Computed values

silicon carbide (SiC) [F$\bar{4}$3m, No. 216], slip by 1/2[1$\bar{1}$0] on the (111) plane, shuffle-type slip, 10×10²⁰ h⁺/cm³ of free carriers by HSE06 on r2SCAN geometries (remark: not checked against measurements) => unstable stacking-fault energy, also relaxed sideways 3720 mJ/m²